Simulation summary

r²SCAN molecular dynamics gives the recoil ejection of TiF from the surface of TiN(100) with each replaced N exchanged for 3 F, 1.4 per nm², starting from the bare surface (outward normal recoil of the entire TiF group, E = 8.397 eV (4 Ti-N + 1 Ti-F bonds to the substrate, Ti depth 1.79 Å from the topmost atom), 0.71 nm² lateral cell, 0 K, 1 trajectory) a pull-back force on TiF at 120.68 fs of 0.49 eV/Å and a pull-back force on TiF at 151.56 fs of 0.24 eV/Å.